Within scalar-relativistic r²SCAN, a free pair of neutral magnesium and antimony atoms (lowest electronic state found, head-on collision, by centre-of-mass energy) (remark: not checked against measurements) is found to have a minimum approach distance at an energy of 1 eV of 2.104 Å, a minimum approach distance at an energy of 3 eV of 1.923 Å, a minimum approach distance at an energy of 10 eV of 1.635 Å, a minimum approach distance at an energy of 30 eV of 1.318 Å, a minimum approach distance at an energy of 100 eV of 1.012 Å and a minimum approach distance at an energy of 300 eV of 0.775 Å.
a pseudomorphic monolayer of Pd on W(110) was studied in r²SCAN+rVV10 (remark: the added element's arrangement is assumed), where its εd (surface-layer Pd, EF = 0) equals -2.68 eV.
Substitutional Sn on the Ti site (Sn_Ti) in tetragonal Ti2N in P42/mnm (rich limits set by the pure elements or spontaneous vacancies, ignoring other compounds) was studied in RPBE on r²SCAN geometries (remark: not checked against measurements), where its solution energy of Sn under Ti-rich conditions, relative to bulk Sn equals 3.83 eV and its solution energy of Sn under N-rich conditions, relative to bulk Sn equals 2.06 eV.
The band of the symmetric Si-C stretch of CH3 bonded to Si (mixed with the bend of NH bonded to two Si; one mode per cell) at the reacting site after the step N-H* + SiMe3(NMe2) → N-SiMe3* + HNMe2 on α-cristobalite SiO2(101) with 4.9 NH2 per nm² (1.6 nm² cell) was studied in rev-vdW-DF2 (remark: not checked against measurements; one of several forms of this termination; the product may have lower forms; less sure, as it couples to atoms that were held), where its surface-normal component of the infrared intensity per cell equals 0.2 km/mol.
Within transition-state theory on rev-vdW-DF2//r²SCAN+rVV10, the reaction O-H* + SiH2(NHtBu)2 → O-SiH2(NHtBu)* + tBuNH2 (first ligand exchange) on α-Al2O3(0001), hydroxylated, 15.3 bridging OH groups/nm² (1.37 nm² cell) (remark: r2SCAN+rVV10 missed its lab check on barriers; a higher saddle may lie on the way) is found to have a log10 of the rate coefficient in s⁻¹ for crossing the barrier out of the adsorbed state at 100 °C of 1.3, a log10 of the rate coefficient in s⁻¹ for crossing the barrier out of the adsorbed state at 200 °C of 3.6, a log10 of the rate coefficient in s⁻¹ for crossing the barrier out of the adsorbed state at 300 °C of 5.1 and a log10 of the rate coefficient in s⁻¹ for crossing the barrier out of the adsorbed state at 400 °C of 6.1.
Substitutional As on the O site (As_O) in orthorhombic ordered Hf0.5Zr0.5O2 in Cmmm (on the 4g site with 1 Hf + 2 Zr neighbours at a mean 2.10 Å) was studied in HSE06, where its shortest As–O bond length, q = +5 equals 1.72 Å, its Δr(As) from the lattice site, q = +5 equals 1.64 Å, its shortest As–O bond length, q = +3 equals 1.81 Å, its Δr(As) from the lattice site, q = +3 equals 1.57 Å, its shortest As–Hf bond length, q = -1 equals 2.47 Å and its Δr(As) from the lattice site, q = -1 equals 0.81 Å.
Within HSE06, an O atom (bonded to 1 Si at 1.60 Å and 1 In at 2.07 Å with an angle of 131°; 5.4 Å from the defect's centre; 0.1 Å into the amorphous InGaZnO4 from the interface) at an O vacancy with added N (charge -1; 0.9 Å into the amorphous InGaZnO4 from the interface) in a stack of amorphous SiO2 on an amorphous InGaZnO4 substrate (remark: one small model of the interface) is found to have a ground-state intrinsic atomic orbital (IAO) charge on the oxygen atom of -0.90 e.
gaseous Ru(acac)2 (name: bis(acetylacetonato)ruthenium) was studied in B2GP-PLYP-D3(BJ)//ωB97X-D3(BJ) (remark: not checked against measurements; spin-contaminated), where its electron affinity (vertical) equals 1.21 eV.
pseudomorphic Os on monolayer WS2 was studied in r²SCAN+rVV10, where its pseudomorphic strain of the layer relative to its own hexagonal close-packed (0001) plane (positive when stretched) equals 16.1 %.
SiMe2Cl2 adsorbed on hydroxylated monoclinic ZrO2(-111), with 4.5 bridging OH per nm² (coverage 0.75 per nm², intact) was studied in r²SCAN+rVV10 (remark: not checked against measurements; partly dissociated, with a bond stretched by over 18%; at best metastable, as a reacted form is lower in r2SCAN+rVV10; a bond of the surface opens), where its adsorption energy (negative if bound) equals -0.94 eV.
Within HSE06 + Boltzmann transport with a constant mean free path, C49 HfSi2 (r2SCAN structure, axes c < a < b) (remark: the same calculation in r2SCAN missed its lab check; so anisotropic that a polycrystal's value can lie far from the mean) is found to have a normal Hall coefficient at 295 K (low field along a, negative for n-type conduction) of -20.3 ×10⁻¹⁰ m³/C, an initial slope dρ_H/dB of the ordinary Hall resistivity for B ∥ b at 295 K (negative if electron-like) of -6.40 ×10⁻¹⁰ m³/C, a weak-field ordinary Hall constant at 295 K for a c-axis field (positive if hole-like) of -22.0 ×10⁻¹⁰ m³/C and an ordinary Hall effect (OHE) coefficient averaged over orientations at 295 K (weak field, negative for electrons) of -16.3 ×10⁻¹⁰ m³/C.
Within LDA, Pca2₁ Hf0.5Zr0.5O2 with 9.38% Zn on cation sites, compensated by vacancies on 4.69% of O sites (stress-free, one quasi-random Zr15Hf14Zn3O61 cell) (remark: linear only in small fields) is found to have an εr^S (static, mean) of 25.6, an ε11^S (static, a = long axis) of 21.3, a static dielectric constant along b at fixed strain of 25.3 and a static relative permittivity εr along the polar c-axis at constant strain of 30.3.
Within HSE06, N on O's site in rutile SnO2 in P42/mnm (charge +1, spin 1, about Cs symmetry, nucleus: Sn with 5 O at 1.99 to 2.06 Å and 1 N at 2.43 Å, 2.43 Å from the atom with the most spin) (remark: this charge is never the stable one) is found to have a ∫(ρ↑ − ρ↓) dV over the atom's Voronoi cell of 0.006 electrons, an atomic s spin population ρs (PAW sphere) of -0.012 electrons, a p-projected spin magnetization within the atom's PAW sphere of -0.006 electrons, a d-projected spin magnetization within the atom's PAW sphere of 0.023 electrons and a f-electron spin density integrated over the atomic PAW sphere of 0.004 electrons.
Within PBEsol, the band of the As-H stretch of AsH bonded to three Ga (6 modes per cell) on GaAs(110) fully covered with Ga–OH and As–H groups (one adsorbate per top-layer Ga or As) (1.4 nm² cell) is found to have an intensity-weighted mean harmonic frequency of 2143 cm⁻¹.
One NO molecule in organosilicate glass (SiCOH) with two methyl groups to three Si (modelled as Si27C18O45H54) (at one cell's bottleneck, centred 1.87 Å from the nearest atom of the undisturbed glass, closest contact O to H 2.32 Å, at the transition state) was studied in r²SCAN+rVV10 (remark: the glass is a bond-switching model; the search can miss sites where the gas takes an electron or reacts), where its Bader charge q_mol of the molecule equals -0.04 e, its ratio of the molecule's spin magnetic moment to its gas-phase value equals 0.97, its intramolecular bond length equals 1.166 Å, its displacement of the most displaced atom of the amorphous host equals 0.53 Å and its strain energy E_strain of the host glass equals 0.24 eV.
Within r²SCAN on HSE06 geometries, substitutional Cl on the C site (Cl_C) in 3C-SiC in F-43m (3C polytype, charge +2, spin 1/2, about Td symmetry, nucleus: C with 4 Si at 1.87 to 1.89 Å, 3.57 Å from the atom with the most spin, mean of 6 alike) (remark: the cell is far too small for this state; in a test radical the isotropic part was over 25% off the all-electron value) is found to have a ¹³C Fermi contact term a of 17.8 MHz and a ¹³C anisotropic hyperfine parameter b (A∥ = a + 2b) of -0.03 MHz.
Within r²SCAN+rVV10, cluster of 5 Sn atoms on Ta(110) (unreacted with the surface) (remark: this method missed its lab check) is found to have an energy of the heaped or upright form less the flat-lying form of 0.90 eV.
An ordered alloy formed by replacing 1 out of every 2 Al atoms with Y in AlN in P63mc (wurtzite structure, neutral AlYN2 cell of symmetry P3m1, Y fills whole (0001) planes, in shear on (10-10) along [-12-10], other stresses relaxed) was studied in r2SCAN, where its volume strain εV under 15.7% applied shear strain equals -0.3 %, its volume strain εV under 17.5% applied shear strain equals -0.3 % and its volume strain εV under 21% applied shear strain equals 0.4 %.
The reaction Al(CH3)3(g) → Al(CH3)2* + CH3* (dissociative adsorption; Al(CH3)2 goes to the N atom and CH3 to the In atom) at two bonded surface atoms (bare In and bare N) on bare InN(10-10) (1.61 nm² cell) was studied in HSE06-D3(BJ)//r²SCAN+rVV10 (remark: not checked against measurements), where its E_ads before reaction (negative = bound) equals -2.60 eV and its energy of reaction, from isolated reactants to product equals -3.10 eV.
substitutional Ti at a lattice site 4.0 Å below the stepped Mo(321) surface was studied in rev-vdW-DF2 (remark: this method missed its lab check on pure metals), where its E_f(Ti_Mo) with respect to solid Ti and Mo equals -0.85 eV.
Within scalar-relativistic Hartree-Fock, a free pair of neutral carbon and ruthenium atoms (lowest electronic state found, head-on collision, by centre-of-mass energy) (remark: not checked against measurements) is found to have a minimum approach distance at an energy of 1 eV of 1.331 Å, a minimum approach distance at an energy of 3 eV of 1.281 Å, a minimum approach distance at an energy of 10 eV of 1.153 Å, a minimum approach distance at an energy of 30 eV of 0.996 Å, a minimum approach distance at an energy of 100 eV of 0.801 Å and a minimum approach distance at an energy of 300 eV of 0.609 Å.
Mo on Te's site beside a vacancy of Te in the same plane in free-standing monolayer 2H-MoTe2 was studied in r²SCAN+rVV10, where its ground-state charge for electron chemical potential at midgap equals 0.00 e.
Within r²SCAN+rVV10, a cluster of 6 Co atoms on TiN(111) where the next N layer is replaced in full by O (lowest heaped or upright form) (remark: an idealized termination) is found to have a shortest Co-Co bond length in the cluster of 2.24 Å, a minimum distance to surface O atoms of 1.93 Å, a net Bader charge of the cluster of 2.36 e, a sum of the Hirshfeld spin moments of the cluster atoms of 12.8 Bohr magnetons and an adhesion energy from a single-point free-cluster reference at the supported geometry (positive if bound) of 6.17 eV.
Within HSE06 on r²SCAN+rVV10 geometries, NaCl-type GaN with Er substituting 16.7% of the cations (stress-free, one quasi-random Ga40Er8N48 cell) (remark: not checked against measurements; 4f levels left out) is found to have a valence-band-edge shift from the wurtzite phase, referenced to the anions of 0.56 eV and a conduction band minimum relative to that of the wurtzite phase, anion-aligned of -0.05 eV.